First-principles data

the gas-phase protolysis Cu(iPr-amd) + HN(CH3)2 → Cu(N(CH3)2) + HiPr-amd (HiPr-amd: N,N'-diisopropylacetamidine, iPr-amd: N,N'-diisopropylacetamidinate) was studied in transition-state theory with Eckart tunneling on PW6B95-D3(BJ)//ωB97X-D3(BJ) (remark: the same calculation in ωB97M-V missed its lab check on rates; in ωB97M-V at 300 °C it's limited by the products' separation, so only an upper bound; overstated, as the saddle lies below the reactants; the pair may be trapped as a complex), where its log₁₀ of the second-order rate constant (cm³ molecule⁻¹ s⁻¹) in the infinite-pressure limit at 100 °C equals -19.7, its log₁₀ of the second-order rate constant (cm³ molecule⁻¹ s⁻¹) in the infinite-pressure limit at 200 °C equals -17.3, its log₁₀ of the second-order rate constant (cm³ molecule⁻¹ s⁻¹) in the infinite-pressure limit at 300 °C equals -15.7 and its log₁₀ of the second-order rate constant (cm³ molecule⁻¹ s⁻¹) in the infinite-pressure limit at 400 °C equals -14.5.